DFT results

- BiSn2SbSe5 (space group Cm, No. 8): r²SCAN frequency of the lowest Γ-point optical mode (negative values denote imaginary frequencies) -39.57 cm⁻¹
- Ni2AgZn (space group Fm-3m), at 16 GPa: HSE frequency of the lowest Γ-point optical mode (negative values denote imaginary frequencies) 199.7 cm⁻¹
- NiCoIn2Sb2 (space group R3m, No. 160), +1% biaxial strain in the (10-10) plane: PET-OMat-S (machine-learned potential) frequency of the lowest Γ-point optical mode (negative values denote imaginary frequencies) 73.52 cm⁻¹
- Co8N (space group Fm-3m, No. 225), +3% shear strain between [001] and [110]: GGA-PBEsol frequency of the lowest Γ-point optical mode (negative values denote imaginary frequencies) 112.2 cm⁻¹